1. arsenic diffusing across Si³⁺–O–Si⁴⁺ bridge 4 (∠Si–O–Si = 119°) in amorphous SiO2 containing an oxygen vacancy and carrying a net charge of +1: HSE06 (VASP, on relaxed structures, arrangements: 3) energy change in the hop 0.870 eV
2. C–O co-doped Σ13(320) boundary of copper (C in interstice 1, O in interstice 3, C substituted for Cu at the large-volume site): r2SCAN (our DFT code, on a learned potential's structure) specific resistance 1.712 fΩ m²